First-principles data

| Formula | Symmetry | System | Method | Remark | Result | expt. |
|---|---|---|---|---|---|---|
| TlCuHfS3 | Pnma, orthorhombic | - | r2SCAN | - | phonon MFP at 50% of cumulative κ_L at room temperature from the Boltzmann transport equation with r2SCAN 5.7 nm; average lattice thermal conductivity κ_L at room temperature without isotope scattering (Boltzmann transport equation, r2SCAN) 0.94 W/mK; four-phonon scattering fraction for heat-carrying modes at room temperature from the Boltzmann transport equation with r2SCAN 19.0 % | - |
| NiVO3 | P-1, triclinic | double counting: following, bands: r2scan, kelvin: 600, wavelength: 633 | r2SCAN+DMFT at 600 K with no U on the anions | as a metal, which may be false | energy gap of the paramagnetic state in the DFT+DMFT calculation of optical properties 0.0 eV; R(633 nm) from DMFT 21 %; DMFT-calculated linear absorption coefficient for 633 nm light 8.1 per μm; optical spectral weight ratio SW_DMFT/SW_band (0.5 eV cutoff) 21 %; daylight transmittance of a 10 nm film of the metal from dynamical mean-field theory 65 % | - |
| Ca2LaY5Te8 | C2/m, monoclinic | - | r2SCAN+rVV10 | - | mean atomic volume 30 Å³ per atom | - |
| ferric oxide (Fe2O3) | Pna21, orthorhombic | - | r2SCAN+U with independent particles and r2SCAN+U's gap, at 589 nm | - | refractive-index anisotropy Δn at 589 nm (when below the direct energy gap) 0.054; sub-direct-gap refractive index n(589 nm) 2.72 | - |
| (1 1 0)-oriented VFe3 surface | Fm-3m, cubic | - | r2SCAN | - | work function Φ 4.8 eV | - |
| (0001)-oriented CuRhTe2 surface | P-3m1, trigonal | - | r2SCAN | - | surface energy per unit area 0.3 J/m² | - |
| (1 0 2)-oriented HgGa2GeAs4 surface | I-4, tetragonal | - | r2SCAN | - | surface energy per unit area 0.6 J/m² | - |
| LiBeSb | F-43m, cubic | - | r2SCAN+rVV10 | - | computed bandgap energy 1.3 eV | - |
| SrCo2Al9 | P6/mmm, hexagonal | - | PBEsol | - | smallest principal value of the phonon-limited resistivity tensor at room temperature 8.81 μΩ-cm; resistivity anisotropy ρ_max/ρ_min 1.95; phonon contribution to the electrical resistivity at 77 K (Ziman formula) 1.56 μΩ-cm; temperature coefficient of resistivity (TCR) due to electron-phonon scattering at room temperature 0.391 % per K; Drude relaxation time at room temperature 34.5 fs; ħω_p (PBEsol) 3.30 eV | - |
| Ag2BeSiTe4 | I-4, tetragonal | - | DD-RSH-CAM with spin-orbit coupling | - | computed bandgap energy 1.7 eV | - |
| V4CP3 | P63/mmc, hexagonal | - | r2SCAN | - | formation energy per atom -0.8 eV atom⁻¹ | - |
| LiErMgWN4 | Pc, monoclinic | - | r2SCAN | - | modulus of rigidity 39 GPa; Young's modulus of elasticity 103 GPa | - |
| TiGeTe | P4/nmm, tetragonal | - | r2SCAN+rVV10, from the Fermi surface | - | mean plasma frequency 2.96 eV | - |
| (1 0 0)-oriented LaWB4 surface | Pbam, orthorhombic | - | r2SCAN | - | surface energy per unit area 2.1 J/m² | - |
| ZnB2O4 | I-4 | - | r2SCAN | - | D_calc 4.32 g/cm³; decomposition energy (negative if stable) 38 meV atom⁻¹; atomization energy per atom 5.92 eV atom⁻¹ | ZnB2O4 (phase not stated): density 4.2 g/cm³ (single crystal) |
| Gd3Ni2TaO9 | P21/c | - | r2SCAN+U | - | K_0 173 GPa | - |